| Compound | Space group | Case | Method | Result | experimental value |
|---|---|---|---|---|---|
| Bi6 C9 Ga1 Hf12 | P-31m, No. 162 | - | r2SCAN meta-GGA | formation energy -0.78 eV/atom | - |
| Cu1 O4 Re1 | P21/c, No. 14 | - | r2SCAN+U+rVV10 | formation energy -1.47 eV/atom | - |
| Al6 Au2 Co5 | I4/mmm, No. 139 | - | r2SCAN meta-GGA | formation energy -0.47 eV/atom | - |
| Bi2 Mn1 Se4 | C2/m, No. 12 | - | HSE06 hybrid DFT | calculated band gap 1.46 eV | - |
| cubic perovskite SrMnO3 | - | - | r2SCAN+U | density 5.78 g/cm³; energy above competing phases 40 meV/atom | - |
| Lu16Pt7Ge8 | Pm | - | r2SCAN meta-GGA | formation energy -1.11 eV/atom | - |
| H1 N2 Re1 | P63mc, No. 186 | - | HSE06 hybrid DFT | calculated least direct gap 2.75 eV | - |
| Cd3 Hg2 S4 Se1 | I-4m2, No. 119 | - | r2SCAN+rVV10 | magnetic moment 0.00 μB/atom | - |
| K7CuTa8O24 | P4mm | - | r2SCAN+U | formation energy -2.92 eV/atom | - |
| Al1 Si2 Y2(010) surface | Immm, No. 71 | - | r2SCAN meta-GGA | work function 4.22 eV | - |
| Sn1 Te1(10-10) surface | P63/mmc, No. 194 | - | r2SCAN+rVV10 | surface energy 0.42 J/m2 | - |
| Ga1 K1 Pt1 Se4 | Pnma, No. 62 | - | r2SCAN+rVV10 | magnetic moment 0.00 μB/atom | - |
| Sr7CrTa4V4O24 | P2/c | - | r2SCAN+U | density 6.70 g/cm³; energy above competing phases 30 meV/atom | - |
| As1 P1 Ru2 | P21/m, No. 11 | - | r2SCAN+rVV10 | shear modulus 96 GPa; Young's modulus 249 GPa | - |
| Ba2Hf6N9 | P-1 | no spin | r2SCAN meta-GGA | formation energy -1.77 eV/atom | - |
| O8 Pb1 Sn3 | C2/c, No. 15 | - | G0W0@r2SCAN | calculated band gap by G0W0 2.46 eV | - |
| H12 Pd4 Sr3 | P4/mmm, No. 123 | - | r2SCAN meta-GGA | formation energy -0.45 eV/atom | - |
| N2 W1 | Fd-3m, No. 227 | - | r2SCAN meta-GGA | calculated band gap 0.94 eV | - |
| As1 I2 Li4 Rb1 | P4/mmm, No. 123 | - | r2SCAN+rVV10 | density 3.51 g/cm³; energy above competing phases 21 meV/atom; cohesive energy 2.82 eV/atom | - |
| Fe2 O3 | Imma, No. 74 | - | r2SCAN+U | density 4.82 g/cm³; energy above competing phases 38 meV/atom | Fe2 O3 (hematite, R-3c): density = 5.12 g/cm³ |
| B4 Bi2 K1 Ta11 | Pmmm, No. 47 | - | r2SCAN meta-GGA | magnetic moment 0.00 μB/atom | - |
| Bi2 Na1 Ta9 | P4/mmm, No. 123 | - | r2SCAN meta-GGA | mean surface energy of the equilibrium shape 0.70 J/m²; share of the equilibrium shape on its main form of face 70 %; flatness of the equilibrium shape 4.49; elongation of the equilibrium shape 1; formation energy of a 5 nm particle 0.142 eV per atom | - |
| Al1 Ge1 W1 | Fdd2, No. 43 | - | r2SCAN meta-GGA | calculated band gap 0.00 eV | - |
| C13 Fe4 O12 S4 | P-1, No. 2 | - | HSE06 hybrid DFT | calculated band gap 3.71 eV | - |
| Ag1 Ca2 Cu6 O24 Pt7 | P-1, No. 2 | - | r2SCAN+U | volume 10.6 Å³/atom | - |
| Li3TaSe4 | C2/c | - | r2SCAN+rVV10 | density 5.48 g/cm³; energy above competing phases -19 meV/atom; cohesive energy 4.17 eV/atom | - |
| Br1 F1 Ga2 La5 Ni3 Si3 | R3m, No. 160 | - | r2SCAN meta-GGA | density 5.94 g/cm³; energy above competing phases 48 meV/atom; cohesive energy 4.91 eV/atom; states at Fermi level 0.59 per eV per atom | - |
| K1 La1 Na1 O5 Ta1 | P4/nmm, No. 129 | point defect He_{i} | r2SCAN meta-GGA | change of the cell's net moment with one He atom added 0.00 μB | - |
| La2 Na1 O11 Sb3 | Pn-3, No. 201 | - | r2SCAN meta-GGA | bulk modulus 125 GPa | - |
| Ru1 Si1 Ta1(101) surface | Pnma, No. 62 | - | r2SCAN meta-GGA | work function 4.42 eV | - |
| As4 Cu1 Li3 Sr4 | P63/mmc, No. 194 | - | r2SCAN+rVV10 | density 4.42 g/cm³; energy above competing phases 17 meV/atom; cohesive energy 3.55 eV/atom | - |
| Be3 Cd1 Po4 | I-42m, No. 121 | - | r2SCAN+rVV10 | bulk modulus 48 GPa | - |